| Compound | Space group | Functional | Remark | Result |
|---|---|---|---|---|
| GeNb2MoS6(0001) surface | P63/mcm, hexagonal | r2SCAN+rVV10 | may be polar | surface energy per unit area 0.60 J/m^2 |
| BiSb(PO4)2 | Pm, monoclinic | r2SCAN+rVV10 | - | E_form -2.10 eV atom⁻¹ |
| LaAg2GaS4 (lanthanum silver gallium sulfide) | I222, orthorhombic | r²SCAN | - | mean atomic volume 21.6 Å³/atom |
| Mg2Fe3Ni9P7 (magnesium iron nickel phosphide) | P21/m, monoclinic | r²SCAN | - | E_form -0.57 eV atom⁻¹ |